Simulation summary

Formula & Space group & System & Functional & Remark & Result \\
\hline
NH3_ads → NH2_ads + H_ads on silicon-terminated NiSi2(111) & - & - & optB88-vdW//rev-vdW-DF2 & the same calculation in rev-vdW-DF2 missed its lab check & reaction barrier measured from the adsorbed reactant 0.84 eV; apparent activation energy relative to the gas-phase reactant 0.09 eV \\
one Pt adatom at the triangular-microfaceted B step of the Cu(111) surface & - & - & RPBE & the same calculation in r2SCAN+rVV10 missed its lab check on metal adatoms; the adatom is metastable, as it's lower once it enters or rearranges the surface & adsorption energy at the step foot, relative to the free atom (negative = bound) -4.701 eV \\
PdSnY & Pnma, orthorhombic & r2SCAN-relaxed structure, b < a < c & r²SCAN+SOC + Boltzmann transport with a constant mean free path & the same calculation in r2SCAN missed its lab check & apparent carrier conc. n_Hall at 295 K (from magnitude of avg. RH) 2.32 ×10²² cm⁻³; μ_Hall/ℓ (T = 295 K, MFP ℓ in nm) 1.40 cm² V⁻¹ s⁻¹ \\
gas-phase reaction HfF3 → HfF2 + F & - & - & a collision-limit estimate on CCSD(T)//PBE0-D3(BJ) with Lindemann falloff & not checked against measurements & decadic logarithm of the maximum rate coefficient in s⁻¹ at 300 °C in 100 Pa of N2 -43.9 \\
aqueous cleavage of the Si-H bond of Si(NH2)3-H (a cluster model of hydrogen-rich nitride or polysilazane) by water & - & model with 3 extra explicit waters, reacting associatively in pure water & PBE0-D3(BJ)/SMD//B3LYP-D4 & this method missed its lab check; the change with temperature is unreliable; probably overstates the barrier, as another protonated group would leave first & decadic logarithm of the Eyring–Polanyi rate per bond in s⁻¹ at 80 °C in neat water -1.1; decadic logarithm of the Eyring–Polanyi rate per bond in s⁻¹ at 160 °C in neat water 1.1 \\
gaseous SiF2Cl & - & name: chlorodifluorosilyl radical & ωB97X-D3(BJ) & - & vibrational zero-point energy 0.199 eV \\
tantalum cluster (n = 3) on a bare monoclinic-phase HfO2(-111) substrate & - & lowest-lying isomer found, unreacted with the support & rev-vdW-DF2 & the same calculation in r2SCAN+rVV10 missed its lab check & formation energy per metal atom (reference: bulk metal) 2.63 eV; cluster binding energy per atom with respect to atoms in vacuum (> 0 if bound) 5.63 eV \\
F on O's site in amorphous In-Zn oxide (In:Zn = 1:2) & - & Fermi level at the conduction band minimum, against ½F2 and ½O2 & DD-PBE0 & a learned potential made the glass; not checked against measurements; some sites trap no further electrons & std. dev. of formation energy over sites, q = +1 0.29 eV \\
bcc Mo(110) / D022 Al3Ti(112) junction & - & stack given from the bottom up, 12/3 in-plane cell matching, maximum strain 0.8%, parallel close-packed rows & r2SCAN & an idealized interface & net sheet charge density of the lower Mo (Bader partitioning) -4.9 e/nm²; net Bader charge per unit area of the upper Al3Ti 4.9 e/nm² \\
neutral complex [SnF(OH)(H2O)2] in water & - & four-coordinate seesaw, total spin 0 & ωB97M-V/SMD//B3LYP-D4 with no outer waters & - & intrinsic atomic orbital (IAO) charge of the Sn atom 1.13 e; IAO charge on the F ligand -0.72 e; IAO fragment charge of the hydroxido ligand -0.62 e; ⟨q_IAO⟩ of the H₂O ligands 0.11 e; highest IAO charge on any H atom 0.424 e \\
rhombohedral LiNbO3 & R3c, rhombohedral & substitutional tungsten impurity at the niobium site (W_Nb) & r2SCAN & the spin is unsure & unpaired electron count at charge +1 0.0; unpaired electron count at charge 0 1; unpaired electron count at charge -1 2; local magnetic moment on the W atom in charge state 0, within its PAW sphere 0.37 Bohr magnetons \\
hydrogenated amorphous silicon carbon nitride (SiCN:H) with 21 at.% H (model composition Si46N32C26H28) & - & reaction Si-H + HF → Si-F + H2 of one molecule with one Si-H bond, at one 1.49 Å bond picked as typical, with the attacked Si bonded to H at 1.49, N at 1.87, C at 1.88 and C at 1.98 Å, and the leaving H to 1 Si & rev-vdW-DF2 on r²SCAN+rVV10 geometries & the same calculation in r2SCAN+rVV10 missed its lab check on reaction energies; the glass is a bond-switching model; this glass's gap and easiest reactions may be those of defects & reaction energy (relative to the gas-phase molecule and pristine glass, by-product in the gas phase, negative if exothermic) -1.41 eV \\
gas-phase reaction SiCl(OMe)3 → Si(OMe)3 + Cl & - & - & r²SCAN-D4//PBE0-D3(BJ) & - & reaction enthalpy for bond cleavage at 298 K 490.8 kJ/mol \\
beta-Ga2O3 & C2/m & Co on Ga's site, charge -1, spin 3/2, on the Ga site with 6 O at a mean 2.00 Å, about Cs symmetry, nucleus: O with 2 Ga at 1.80 to 1.89 Å and 1 Co at 2.05 Å, 2.05 Å from the atom with the most spin, mean of 2 alike & r²SCAN on HSE06 geometries & - & net unpaired spin inside the atomic Voronoi polyhedron 0.052 electrons \\
bare Ge0.875Sn0.125(001)-2×1 surface, epitaxially strained to germanium (−1.9%) & - & reaction SiH4(g) → SiH3* + H* (dissociative adsorption) at the two atoms of one dimer (bare Ge and bare Ge), 2.56 nm² slab cell & r²SCAN+rVV10 & not checked against measurements; one random arrangement of the alloy & adsorption energy of the reactant before it reacts (negative values mean binding) -0.36 eV; energy of reaction, from isolated reactants to product -1.51 eV \\
AsGa & F-43m, cubic & N on As's site at the antiphase boundary on (110), laterally displaced from the ideal structure, net charge 0 e (e > 0) & r²SCAN (VASP) & not checked against measurements; the reference site may not be converged & ΔE_seg (site adjacent to the fault plane, nearest position, negative = segregation favored) 0.384 eV; E_seg at the most stable site near the fault, negative for binding -0.190 eV \\